Computed values

| formula | symmetry | system | functional | result |
|---|---|---|---|---|
| ZrTi2V2N5 | I4/mmm | (110) surface, 4.2 Å film | DFT-PBEsol | density of states within about 0.2 eV of the Fermi level 0.783 states/eV per atom |
| gold (Au) | Fm-3m, cubic | - | DFT-HSE06 | density of states within about 0.2 eV of the Fermi level 0.230 states/eV per atom; mean Fermi velocity 16.47 10⁵ m/s |
| Hf2Rh2Au | P4/mbm | (100) surface, 3.7 Å film | DFT-HSE06 | density of states within about 0.2 eV of the Fermi level 1.018 states/eV per atom |
| hcp ruthenium | - | (10-11) slab, 4.1 Å film | DFT-r2SCAN | density of states within about 0.2 eV of the Fermi level 1.085 states/eV per atom |
| MgHf2In3 | Cmmm, orthorhombic | (100) slab, 8.3 Å film | DFT-HSE06 | density of states within about 0.2 eV of the Fermi level 0.429 states/eV per atom |
| CoNi2InSb | P-6m2, hexagonal | (11-20) slab, 6.2 Å film | SCAN+rVV10 | density of states within about 0.2 eV of the Fermi level 0.820 states/eV per atom |
| Pt6AuCu5 | Immm, orthorhombic | (010) slab, 10.9 Å film | DFT-r2SCAN | density of states within about 0.2 eV of the Fermi level 0.913 states/eV per atom |
| TaMo | - | (001) film, about 11 Å thick ({110} on the underlying cubic axes), with Ti for the outermost Ta | DFT-r2SCAN | density of states within about 0.2 eV of the Fermi level 1.062 states/eV per atom |